TiO2 (I4/m): calculated and measured properties

Lattice constant a
- calculated, DFT (PBEsol): 8.663 Å
- calculated, DFT (r2SCAN): 8.698 Å
- experiment: 10.18 Å (TiO2-H (hollandite))
- experiment: 10.161 Å (hollandite TiO2(H))

Lattice constant c
- calculated, DFT (PBEsol): 3.762 Å
- calculated, DFT (r2SCAN): 3.762 Å
- experiment: 2.97 Å (hollandite TiO2(H))

Density
- calculated, DFT (PBE): 3.63 g/cm³
- calculated, DFT (PBEsol): 3.747 g/cm³
- experiment: 3.46 g/cm³ (hollandite TiO2(H))